{"formula": "amorphous InGaZnO4", "case": "In atom (with a share of the trapped electrons; neighbours O at 2.11, 2.18, 2.49 and 2.52 Å; nearest metal Ga at 2.72 Å; 3.25 Å from the defect) at interstitial H (charge -1; as a hydroxyl; nearest metals Ga at 2.6 Å, Zn at 2.6 Å, Zn at 2.7 Å, In at 3.0 Å and Ga at 3.2 Å)", "xc": "r²SCAN", "remark": "a learned potential made the glass; it may ionize in a larger cell; metals trap two of the electrons, and in HSE06 such forms are almost never as stable as charge +1; includes a lasting rearrangement of the glass", "number of s electrons gained within the atom's sphere on introducing the defect": 0.22}